## AlGeO₆Ta in #60, (1 1 1) slab
r2SCAN meta-GGA results
surface energy: 1.35 J/m2